Computed values

Calculations on intermetallic ZnIr$_{2}$Sn$_{2}$ (P$\bar{3}$m1, no. 164) with r2SCAN+D3(BJ)-ATM yield a calculated band-gap energy of 0.00 eV.
Calculations on ordered Sr$_{0.8}$Ca$_{0.2}$S (I4/mmm, no. 139) with r²SCAN yield an enthalpy of formation of -2.47 eV atom⁻¹.